| Compound | System | Functional | Remark | Result |
|---|---|---|---|---|
| (2×1)-O/W(110) with 1/2 ML of O at 3-fold sites | RuO4 adsorbed, in-plane cell area 1.13 nm² | transition-state theory on r²SCAN+rVV10 | not checked against measurements; a bond of the adsorbed molecule is much longer than in the gas; includes a rearrangement of the surface | activation energy of non-dissociative desorption at 250 °C (Arrhenius) 7.33 eV; log10 of the prefactor of molecular desorption in s⁻¹ at 250 °C 17.5; log10 of the rate constant for non-dissociative desorption in s⁻¹ at 150 °C -69.8; log10 of the rate constant for non-dissociative desorption in s⁻¹ at 250 °C -53.1; log10 of the rate constant for non-dissociative desorption in s⁻¹ at 350 °C -41.8; log10 of the rate constant for non-dissociative desorption in s⁻¹ at 450 °C -33.6 |
| pristine TiN(100) | tricarbonyl(trimethylenemethane)ruthenium adsorbed on a full inhibitor layer of imidazole (bound by imidazole → C3H3N2* + ½ H2; 3.9 per nm²), less one molecule per cell,, in-plane cell area 1.78 nm² | transition-state theory on optB88-vdW//r²SCAN+rVV10 | not checked against measurements; with estimated vibrations | activation energy of non-dissociative desorption at 250 °C (Arrhenius) 1.41 eV; log10 of the rate constant for non-dissociative desorption in s⁻¹ at 150 °C 2.5; log10 of the rate constant for non-dissociative desorption in s⁻¹ at 250 °C 5.7; log10 of the rate constant for non-dissociative desorption in s⁻¹ at 350 °C 7.9 |
| amorphous HfO₂ with 6.7 OH per 100 Å² of surface | tris(methylcyclopentadienyl)yttrium adsorbed, in-plane cell area 1.19 nm² | transition-state theory on ωB97M-V//r²SCAN+rVV10 | not checked against measurements; crowded by its periodic images; one patch of a glass that a learned potential made | activation energy of non-dissociative desorption at 250 °C (Arrhenius) 1.58 eV; log10 of the rate constant for non-dissociative desorption in s⁻¹ at 150 °C 0.9; log10 of the rate constant for non-dissociative desorption in s⁻¹ at 250 °C 4.5; log10 of the rate constant for non-dissociative desorption in s⁻¹ at 350 °C 6.9; log10 of the rate constant for non-dissociative desorption in s⁻¹ at 450 °C 8.6 |
| amorphous SiO₂ with 4.1 OH per 100 Å² of surface | tetrakis(dimethylamido)hafnium adsorbed on a full inhibitor layer of (dimethylamino)dimethyl(octyl)silane (bound by SiMe2(nOct)(NMe2) + H* → SiC10H23* + C2H7N; 2.8 per nm²), in-plane cell area 1.45 nm² | transition-state theory on optB88-vdW//r²SCAN+rVV10 | not checked against measurements; one patch of a glass that a learned potential made; the slab has a lower form; with estimated vibrations | activation energy of non-dissociative desorption at 250 °C (Arrhenius) 1.20 eV; log10 of the rate constant for non-dissociative desorption in s⁻¹ at 150 °C 4.7; log10 of the rate constant for non-dissociative desorption in s⁻¹ at 250 °C 7.5; log10 of the rate constant for non-dissociative desorption in s⁻¹ at 350 °C 9.3 |